Simulation summary

hybrid DFT (HSE06) predicts that FeSi-type RuSi (space group P213) (+0.5% uniaxial strain along [110]) (remark: without LO-TO splitting) has a top zone-centre optical mode of 459 cm⁻¹.
DFT (PBEsol) predicts that TaVFe4Ga2 (space group I4/mmm) (remark: without LO-TO splitting) has a top zone-centre optical mode of 313 cm⁻¹.
DFT (PBEsol) gives SrAg2O2 (space group P-3m1) (remark: without LO-TO splitting) a top zone-centre optical mode of 370 cm⁻¹.
DFT (r2SCAN) gives Ga2AlNSb2 (space group Imm2) (remark: without LO-TO splitting) a top zone-centre optical mode of 541 cm⁻¹.